Calculated properties

crystal	case	functional	remark	result
bare Ru(0001)	reaction [C4H7O]* + MoO2Cl2 → Cl* + [C4H7O]MoO2Cl* at a full inhibitor layer of butanal (bound by butanal → C4H7O* + ½ H2; 3.8 per nm²), 1.57 nm² cell	r²SCAN+rVV10	not checked against measurements	reaction energy (from the separated reactants to the adsorbed products) -1.93 eV
amorphous Al2O3 surface with an OH density of 7.2 nm⁻²	reaction C8H11O3Si* + H2 → C8H12O3Si + H* at a full inhibitor layer of trimethoxy(phenyl)silane (bound by SiPh(OMe)3 + H* → SiC8H11O2* + CH4O; 1.8 per nm²), in-plane cell area 1.11 nm², pressure of the gas 10 Pa	transition-state theory on optB88-vdW//r²SCAN+rVV10	r2SCAN+rVV10 missed its lab check on layers' densities and losses; crowded by its periodic images; one patch of a glass that a learned potential made; other bonds change too; the slab has a lower form; with estimated vibrations	log10 of the reverse rate constant in s⁻¹ (250 °C) 9.9
amorphous HfO2 with 6.7 OH per nm²	reaction O-H* + Y(MeCp)3 → O-Y(MeCp)2* + MeCpH (Y(MeCp)3 = tris(methylcyclopentadienyl)yttrium) at a full inhibitor layer of butanethiol (bound by BuSH + OH* → C4H9S* + H2O; 3.3 per nm²), 1.19 nm² cell	optB88-vdW//r²SCAN+rVV10	not checked against measurements; a spectator ligand has slipped on or left its metal; a surface atom is drawn up, over an unknown barrier; an unconfirmed saddle; one patch of a glass that a learned potential made	transition-state energy (relative to the separated reactants) 0.79 eV; shift of the transition-state energy by the inhibitor (inhibited less uninhibited surface, each at its best site) 1.93 eV
bare cubic TaN(100), distorted	3-hexyne adsorbed, 1.54 nm² cell, gas at 10 Pa	transition-state theory on r²SCAN+rVV10	not checked against measurements; a structure isn't fully relaxed; the ideal slab's distortion is peculiar to this cell	log10 of the equilibrium fractional coverage by the intact molecule, ignoring reactions (250 °C) 0.0
bare W(110)	trichloro(cyclopentadienyl)hafnium adsorbed on a full inhibitor layer of (dimethylamino)trimethylsilane (bound by SiMe3(NMe2) → SiC5H14N* + ½ H2; 2.0 per nm²), 1.48 nm² cell	rev-vdW-DF2//r²SCAN+rVV10	not checked against measurements	molecular adsorption energy (negative if bound) -0.48 eV
pristine Cu(111)	reaction [C2H3O2]* + HfCp2Me2 → Me* + [C2H3O2]Hf(C5H5)2Me* (HfCp2Me2 = bis(cyclopentadienyl)dimethylhafnium) at a full inhibitor layer of acetic acid (bound by AcOH → C2H3O2* + ½ H2; 6.7 per nm²), less one molecule per cell,, 1.48 nm² periodic slab model	optB88-vdW//r²SCAN+rVV10	not checked against measurements	reaction energy (from the separated reactants to the adsorbed products) -1.43 eV
pristine Pt(111)	MoO2Cl2 adsorbed on a full inhibitor layer of pyridine (bound by pyridine → C5H4N* + ½ H2; 4.2 per nm²), 1.67 nm² periodic slab model	transition-state theory on r²SCAN+rVV10	not checked against measurements; the adsorbed precursor is ionized, so this holds only at about one per cell; with estimated vibrations	Arrhenius activation energy of molecular desorption (400 °C) 0.83 eV; log10 of the prefactor of molecular desorption in s⁻¹ (400 °C) 16.4; log10 of the rate constant of molecular desorption in s⁻¹ (250 °C) 8.4; log10 of the rate constant of molecular desorption in s⁻¹ (400 °C) 10.2; log10 of the rate constant of molecular desorption in s⁻¹ (550 °C) 11.3
clean TiN(100) surface	tricarbonyl(trimethylenemethane)ruthenium adsorbed on a full inhibitor layer of 1,3-dimethylimidazol-2-ylidene (bound by IMe → C5H7N2* + ½ H2; 3.4 per nm²), in-plane cell area 1.78 nm², pressure of the gas 10 Pa	transition-state theory on optB88-vdW//r²SCAN+rVV10	not checked against measurements; its electronic state is in doubt; with estimated vibrations	log10 of the equilibrium fractional coverage by the intact molecule, ignoring reactions (250 °C) -6.0
bare Co(0001)	reaction [C2H5O]* + MoCl5 → Cl* + [C2H5O]MoCl4* at a full inhibitor layer of ethanol (bound by EtOH → C2H5O* + ½ H2; 5.4 per nm²), less one molecule per cell,, 1.47 nm² cell	rev-vdW-DF2//r²SCAN+rVV10	not checked against measurements; its electronic state is in doubt; the reference layer relaxed to a lower form	reaction energy (from the separated reactants to the adsorbed products) -3.57 eV
Si0.5Ge0.5(100)-(2×1) slab with one H adsorbed on each atom of the surface dimers	reaction Si-H* + Ru(EtCp)2 → Si-Ru(EtCp)* + EtCpH (Ru(EtCp)2 = bis(ethylcyclopentadienyl)ruthenium), in-plane cell area 1.22 nm², pressure of the gas 10 Pa	transition-state theory on HSE06-D3(BJ)//r²SCAN+rVV10	r2SCAN+rVV10 missed its lab check on sticking probabilities; a lower path may exist; one random arrangement of the alloy; with estimated vibrations	log10 of the rate constant of the reaction from the adsorbed state in s⁻¹ (250 °C) -3.3
non-crystalline Si3N4 with 4.3 surface NH2 and 4.3 surface NH per square nanometer	tetrakis(dimethylamido)hafnium adsorbed on a full inhibitor layer of octylphosphonic acid (bound by OctPO3H2 + NH2* → PC8H18O3* + NH3; 4.3 per nm²), in-plane cell area 1.16 nm², pressure of the gas 10 Pa	transition-state theory on optB88-vdW//r²SCAN+rVV10	not checked against measurements; one patch of a glass that a learned potential made; the slab has a lower form; with estimated vibrations	log10 of the equilibrium fractional coverage by the intact molecule, ignoring reactions (250 °C) -7.8
2×1-reconstructed Ge(100) with both atoms of each dimer terminated by one H apiece	HfCl4 adsorbed, 1.28 nm² periodic slab model	r²SCAN+rVV10	not checked against measurements	molecular adsorption energy (negative if bound) -0.56 eV
bare TiC(100)	reaction HfCp(NMe2)3 → C11H22HfN3* + H* (by C-H scission; HfCp(NMe2)3 = (cyclopentadienyl)tris(dimethylamido)hafnium), 1.21 nm² cell, gas at 10 Pa	transition-state theory on optB88-vdW//r²SCAN+rVV10	r2SCAN+rVV10 missed its lab check on sticking probabilities; the product can fall back, so it assumes a further step that takes 1 s; with estimated vibrations	log10 of the net rate per site in s⁻¹, ignoring competing reactions (150 °C) -7.4; log10 of the net rate per site in s⁻¹, ignoring competing reactions (250 °C) -9.8; log10 of the net rate per site in s⁻¹, ignoring competing reactions (350 °C) -11.4; log10 of the net rate per site in s⁻¹, ignoring competing reactions (450 °C) -12.5
disordered RuO2 adlayer on Ru(0001) with surface OH coverage of 3.8 per nm² (model of native RuOx on Ru)	inhibitor layer of 3-hexyne (bound by hexyne → C6H10*), 1.57 nm² periodic slab model	rev-vdW-DF2//r²SCAN+rVV10	r2SCAN+rVV10 missed its lab check on layers' densities and losses; its electronic state is in doubt; one more molecule would fit; one patch of a glass that a learned potential made	reaction energy per added molecule (from 0 to 0.6 per nm²) -3.10 eV
amorphous SiO2 surface with an OH density of 4.1 nm⁻²	RuO4 adsorbed on a full inhibitor layer of (dimethylamino)dimethyl(octyl)silane (bound by SiMe2(nOct)(NMe2) + H* → SiC10H23* + C2H7N; 2.8 per nm²), less one molecule per cell,, 1.45 nm² periodic slab model	transition-state theory on r²SCAN+rVV10	not checked against measurements; a better pose may have been missed; one patch of a glass that a learned potential made; the reference layer relaxed to a lower form; the slab has a lower form; with estimated vibrations	Arrhenius activation energy of molecular desorption (250 °C) 0.34 eV; log10 of the prefactor of molecular desorption in s⁻¹ (250 °C) 15.4; log10 of the rate constant of molecular desorption in s⁻¹ (150 °C) 11.4; log10 of the rate constant of molecular desorption in s⁻¹ (250 °C) 12.2; log10 of the rate constant of molecular desorption in s⁻¹ (350 °C) 12.7
clean C54-TiSi2(001) surface	reaction C5H7O2* + H2O → Hacac + OH* at a full inhibitor layer of acetylacetone (enol) (bound by Hacac → C5H7O2* + H*; 2.6 per nm²), in-plane cell area 1.57 nm², pressure of the gas 10 Pa	transition-state theory on r²SCAN+rVV10	this method missed its lab check on layers' densities and losses; includes a rearrangement of the surface; the slab has a lower form	Arrhenius activation energy of the reaction from the adsorbed state (250 °C) 0.62 eV; log10 of the prefactor of the reaction from the adsorbed state in s⁻¹ (250 °C) 13.9; log10 of the rate constant of the reaction from the adsorbed state in s⁻¹ (250 °C) 8.0
wurtzite CoO(0001) with 5.7 bridging OH per nm² (a model of cobalt's native oxide)	reaction Hf(NO3)4 → Hf(NO3)3* + NO3*, 1.40 nm² cell	HSE06-D3(BJ)//r²SCAN+rVV10	r2SCAN+rVV10 missed its lab check on barriers; a lower path may exist	transition-state energy (relative to the separated reactants) -1.86 eV
bare CoSi2(111), ending in a Si-Co-Si trilayer	MoCl5 adsorbed on a full inhibitor layer of aniline (bound by aniline → C6H6N* + H*; 3.6 per nm²), 1.10 nm² cell	transition-state theory on rev-vdW-DF2//r²SCAN+rVV10	not checked against measurements; the adsorbed precursor is ionized, so this holds only at about one per cell; with estimated vibrations	Arrhenius activation energy of molecular desorption (400 °C) 0.83 eV; log10 of the rate constant of molecular desorption in s⁻¹ (250 °C) 8.8; log10 of the rate constant of molecular desorption in s⁻¹ (400 °C) 10.6; log10 of the rate constant of molecular desorption in s⁻¹ (550 °C) 11.7
AlN(0001), with NH2 on three in four of the top Al atoms and NH3 on the rest, carrying the product of N-H* + Ru(dmpd)2 → N-Ru(dmpd)* + Hdmpd	reaction Ru(dmpd)* + H2 → RuH* + Hdmpd, in-plane cell area 1.00 nm², pressure of the gas 10 Pa	transition-state theory on HSE06-D3(BJ)//r²SCAN+rVV10	not checked against measurements; a structure isn't fully relaxed; the polar slab has an unscreened field; the precursor's own reaction is doubtful; the product can fall back, so it assumes a further step that takes 1 s; the reference surface relaxed to a lower form; the saddle may be that of another motion	log10 of the net rate per site in s⁻¹, ignoring competing reactions (150 °C) -15.4; log10 of the net rate per site in s⁻¹, ignoring competing reactions (250 °C) -14.3; log10 of the net rate per site in s⁻¹, ignoring competing reactions (350 °C) -12.5; log10 of the net rate per site in s⁻¹, ignoring competing reactions (450 °C) -9.5
hydroxylated hexagonal La2O3(0001) (10.0 OH/nm²)	bis(ethylcyclopentadienyl)ruthenium adsorbed on a full inhibitor layer of butanethiol (bound by BuSH + OH* → C4H9S* + H2O; 5.8 per nm²), less one molecule per cell,, 1.20 nm² periodic slab model	r²SCAN+rVV10	the slab has a lower form; the surface has many forms, and lower ones may exist	shortest distance from the molecule's C to an inhibitor's H 2.50 Å; height of the precursor's Ru above the undisturbed layer's top heavy atom 1.6 Å; net Bader charge of the adsorbed molecule 0.02 e
amorphous MoO3 with 4.1 × 10¹⁴ OH/cm² (model of Mo native oxide)	reaction Ru(tmm)(CO)3 → Ru(tmm)(CO)2* + CO (Ru(tmm)(CO)3 = tricarbonyl(trimethylenemethane)ruthenium) at a full inhibitor layer of aniline (bound by aniline + OH* → C6H6N* + H2O; 2.7 per nm²), 1.46 nm² periodic slab model	r²SCAN+rVV10	not checked against measurements; a structure isn't fully relaxed; one patch of a glass that a learned potential made	reaction energy (from the separated reactants to the separated products) 0.85 eV
bare WC(0001), ending in W	reaction Ru(tmm)(CO)3 → Ru(tmm)(CO)2* + CO* (Ru(tmm)(CO)3 = tricarbonyl(trimethylenemethane)ruthenium), 0.88 nm² cell	r²SCAN+rVV10	this method missed its lab check on barriers; a lower path may exist; the adsorbed molecule has a nearly broken bond	activation barrier (from the adsorbed state) 0.40 eV
hydroxylated wurtzite ZnO(0001), with 5.6 bridging OH per nm²	MoCl5 adsorbed on a full inhibitor layer of aniline (bound by aniline + OH* → C6H6N* + H2O; 4.9 per nm²), less one molecule per cell,, 1.44 nm² cell	transition-state theory on rev-vdW-DF2//r²SCAN+rVV10	not checked against measurements; the adsorbed precursor is ionized, so this holds only at about one per cell; the polar slab has an unscreened field; with estimated vibrations	Arrhenius activation energy of molecular desorption (400 °C) 0.68 eV; log10 of the rate constant of molecular desorption in s⁻¹ (250 °C) 9.9; log10 of the rate constant of molecular desorption in s⁻¹ (400 °C) 11.4; log10 of the rate constant of molecular desorption in s⁻¹ (550 °C) 12.4
pristine Mo(110)	reaction C2H5O* → C2H5* + O* at a full inhibitor layer of ethanol (bound by EtOH → C2H5O* + ½ H2; 5.9 per nm²), 1.54 nm² periodic slab model	transition-state theory on r²SCAN+rVV10	this method missed its lab check on layers' densities and losses; the reference surface relaxed to a lower form; the top and products are at different molecules of the layer; with estimated vibrations	Arrhenius activation energy of the forward reaction (250 °C) 0.81 eV; log10 of the prefactor of the forward reaction in s⁻¹ (250 °C) 13.5; log10 of the rate constant of the forward reaction in s⁻¹ (250 °C) 5.6; log10 of the forward rate per site in s⁻¹, ignoring the reverse reaction (250 °C) 5.6
amorphous TiO2 with an OH density of 4.1 per nm², holding the product of O-H* + MoOCl4 → O-MoOCl3* + HCl	reaction MoOCl3* + H2 → MoHOCl2* + HCl, in-plane cell area 1.46 nm², pressure of the gas 10 Pa	transition-state theory on HSE06-D3(BJ)//r²SCAN+rVV10	not checked against measurements; an unconfirmed saddle; one patch of a glass that a learned potential made; with estimated vibrations	Arrhenius activation energy of the reaction from the adsorbed state (250 °C) 0.67 eV; log10 of the rate constant of the reaction from the adsorbed state in s⁻¹ (250 °C) 5.0; log10 of the reverse rate constant in s⁻¹ (250 °C) 11.2; log10 of the reaction probability per collision (250 °C) -8.0
2×1-reconstructed Si(100) with both atoms of each dimer terminated by one Cl apiece	(cyclopentadienyl)tris(dimethylamido)hafnium adsorbed, 1.18 nm² periodic slab model	rev-vdW-DF2//r²SCAN+rVV10	not checked against measurements; an electron probably moves on adsorption	molecular adsorption energy (negative if bound) -0.55 eV
clean Cu(110) compared with amorphous HfO2 with an OH density of 6.7 nm⁻²	initial uptake of MoO2Cl2 with no inhibitor, precursor supplied at 10 Pa	transition-state theory on rev-vdW-DF2//r²SCAN+rVV10 (no better than guessing on published processes)	this method missed its lab check on sticking probabilities; first steps on ideal surfaces, not a film's selectivity; one patch of a glass that a learned potential made; the limits are for a further step that takes 1 s or no time; this approach missed its lab check on selectivity; uptake on Cu(110) may be too high	lower limit of log10 of the uptake rate on Cu(110) over that on HfO2 (400 °C) -1.6; lower limit of log10 of the uptake rate on Cu(110) over that on HfO2 (550 °C) -4.0; upper limit of log10 of the uptake rate on Cu(110) over that on HfO2 (400 °C) 0.1; upper limit of log10 of the uptake rate on Cu(110) over that on HfO2 (550 °C) 0.4